Computed values

Task: estimate the r2SCAN+rVV10 result for SbO₂F (P2₁/c).
Answer: enthalpy of formation -1.79 eV/atom

Q: What does r2SCAN+rVV10 give for the (111) face of antifluorite Rb₂Se?
A: The surface energy σ is 0.21 J m⁻².

Q: What does r2SCAN+rVV10 give for the (130) face of KLu₂CuSe₄ (Cmcm)?
A: The IP is 4.58 eV.

Task: estimate the HSEsol result for Na₂₀Ag₄Ge₇TeSe₂₈ (P1).
Answer: average volume per atom 25.4 Å³ per atom

Task: estimate the DD-RSH-CAM result for BeAl₂SiO₆ (Pnma).
Answer: computed bandgap difference (lowest direct − fundamental, DD-RSH-CAM) 0.00 eV

Q: What does HSE06 give for Hf(CN2)2 (Pbcn)?
A: The computed energy band gap is 3.85 eV.

Task: estimate the r2SCAN result for KSr₃Nb₈O₁₆ (P2₁/m) (spin-paired calculation).
Answer: enthalpy of formation -2.82 eV/atom

Task: estimate the r2SCAN result for the (110) face of MgGa₂SiP₄ (Pmn2₁).
Answer: surface energy σ 0.72 J m⁻²

Q: What does HSE06 give for AlCrV₂O₆ (Ibca)?
A: The largest local moment is 2.44 μ_B and the energetic preference for ferromagnetism over the lowest-lying alternative ordering is -16 meV per magnetic atom.

Q: What does HSE06 with spin-orbit coupling where it matters, at 300 K give for rock salt ZnO (Fm3̄m)?
A: The m*_DOS,e (HSE06) is 0.23 m₀.

Q: What does r2SCAN give for Ta7N9 (C2/m)?
A: The density is 12.94 g cm⁻³, the cohesive energy of the solid is 7.42 eV/atom and the DOS at the Fermi level is 0.20 per eV per atom.

Q: What does r2SCAN+U give for the point defect Va_O[0] in SrLaCuTiO₆ (Pmma) (oxygen chemical potential at its upper limit)?
A: The defect formation energy is 0.64 eV.

Q: What does the study of doping limits (r2SCAN, against HSE06's band edges) give for Cu₂In₂SiS₆ (Cc)?
A: The n-type Fermi-level limit below EC is 0.26 eV, the p-type doping limit above the VBM is 0.45 eV and the larger of the n-type and p-type doping limits is 0.45 eV.

Q: What does derived from HSE06, and from the study of doping limits (r2SCAN, against HSE06's band edges) give for LiSiSe₂ (P1̄)?
A: The width of the Fermi-level window between the doping limits is 1.21 eV.

Q: What does r2SCAN give for FeCu (P4/nmm)?
A: The average volume per atom is 11.8 Å³ per atom.

Task: estimate the r2SCAN result for BaLaAlTiO₆ (P4₂/mmc).
Answer: enthalpy of formation -3.50 eV/atom

Q: What does HSE06 give for FeGaAlSe4 (I-4)?
A: The computed Eg (direct) is 2.77 eV and the bandgap calculated with spin–orbit coupling (SOC) is 2.63 eV.

Q: What does r2SCANh give for La₈PdTa₆MoO₃₂ (P1)?
A: The average volume per atom is 13.5 Å³ per atom.

Q: What does r2SCAN give for Ti₂W₃N₅ (C2)?
A: The magnetic moment is 0.00 μB per atom.

Q: What does r2SCAN give for the (112) face of NiPt₆Al (P4/mmm) (remark: on (112), O next to Al and Ni, H to Pt)?
A: The r2SCAN final-state (FS) energy of H₂O split into neighbouring adsorbates is -1.00 eV.

Task: estimate the r2SCAN result for K₄Mo₂O₆S₂·3H₂O (C2/c).
Answer: shear modulus of elasticity 9 GPa and tensile modulus 24 GPa

Task: estimate the the study of adsorption in HSE06 (starting from r2SCAN+rVV10's structures) result for the (010) face of CuBeGaSe₃ (Cc) (slab: large).
Answer: energy of adsorption of CO from the Heyd–Scuseria–Ernzerhof (HSE06) functional -0.56 eV

Q: What does r2SCAN give for Pt₇Ge (Fm3̄m)?
A: The B0 is 250 GPa.

Q: What does r2SCAN+rVV10 give for the (112) face of tetragonal Pt₂Si?
A: The work function Φ is 5.31 eV.
When Pt2Si (I4/mmm) is measured, the work function is 5.6 eV.

Task: estimate the r2SCAN+rVV10 result for CsHf3ZrN5 (P63mc).
Answer: enthalpy of formation -1.74 eV/atom

Task: estimate the optB86b-vdW result for CuAu₇(SeO₃)₈ (P1).
Answer: average volume per atom 15.4 Å³ per atom

Task: estimate the r2SCAN result for LiPaO₃ (Cmcm).
Answer: magnetic moment 0.00 μB per atom

Task: estimate the r2SCAN+rVV10 result for BaBeO2 (Cmce).
Answer: computed energy band gap 4.58 eV

Task: estimate the r2SCAN result for the (001) face of CaPd₂Ga₂ (I4/mmm).
Answer: surface energy σ 1.03 J m⁻²

Q: What does r2SCAN give for CoNiAl2 (Fm-3m)?
A: The shear modulus of elasticity is 114 GPa and the tensile modulus is 280 GPa.

Q: What does r2SCAN give for Ni₄Pt₄Cu₃In₄Sn₄ (Amm2)?
A: The B0 is 139 GPa.

Task: estimate the PBEsol result for the (001) face of BaPtAu₂Ga₄ (P4/mmm).
Answer: surface energy σ 0.89 J m⁻²